First-principles data

Formula  Symmetry  Functional  Result
Rb₃YU₂S₆  C2/m, #12  HSE06 hybrid DFT  calculated E_g (direct) 0.73 eV
Rb2AgGdCl6  Fm-3m  r2SCAN+rVV10  highest nuclear quadrupole resonance frequency of chlorine 4.57 MHz
MoFeNi₆  P4/mmm, #123  r2SCAN meta-GGA  Mo 4d PDOS at E_F (states/eV/Mo atom) 1.54; Fe 3d PDOS at E_F (states/eV/Fe atom) 0.39; Ni 3d PDOS at E_F (states/eV/Ni atom) 0.54
CsPbAsO₄  P2₁/m, #11  r2SCAN shifted to the HSE06 gap  589 nm index of refraction with vibration direction nearly normal to (001) 1.80; index of refraction along b at a wavelength of 589 nm 1.82; refractive index at 589 nm for light polarized at 6° to a 1.84